Simulation summary

## ZrHfO4 [Pc], N_O-Y_Zr pair, polar ortho. phase, Hf and Zr (001) planes stacked alternately, O site of coordination number 3, net charge +3, C1 defect symmetry
RPBE at r2SCAN's lattice results
mean distance from N to 2 O neighbours (for the defect's N): 1.362 Å

## HfO2 [Pca21], La on Hf's site next to N on O's site, charge +2, at a 3-fold site of O, C1 symmetry
RPBE at r2SCAN's lattice results
mean distance from N to 2 O neighbours (for the defect's N): 1.472 Å

## rhombohedral AlLaO3 [R-3c], N_O, q = +3, point group C1
HSE06 at r2SCAN's lattice results
mean distance from N to 2 O neighbours (for the defect's N): 1.454 Å

## rutile SnO2 [P42/mnm], N on O's site next to Zn on Sn's site, charge +3, C1 symmetry
HSE06 at r2SCAN's lattice results
mean distance from N to 2 O neighbours (for the defect's N): 1.250 Å

## beta-Ga2O3 [C2/m], Li_Ga-N_O pair, q = +2, 3-coordinate O and 4-coordinate Ga sites, point group C1
r²SCAN results
mean distance from N to 2 O neighbours (for the defect's N, 80-site cell, one k-point): 1.348 Å
bond length Li-O (the shortest at the defect, 80-site cell, one k-point): 1.745 Å
net spin moment: 1 μB